compound & case & theory & remark & E$_{bind}$ to an adjacent Ru vacancy (> 0 for attraction) [eV] \\
\hline
Ru-site V in amorphous Ru$_{50}$Zr$_{50}$ & arithmetic mean over sites & PBEsol on r²SCAN geometries & not checked against measurements; a learned potential made the glass; some hops differ from the host atom's; sites were chosen for an easy hop of the host's atom & -0.31 \\
Nb_Ru substitutional defect in amorphous Ru$_{72}$B$_{28}$ & arithmetic mean over sites & RPBE on r²SCAN geometries & not checked against measurements; a learned potential made the glass; some hops differ from the host atom's; only 2 sites gave a value; sites were chosen for an easy hop of the host's atom & 0.21 \\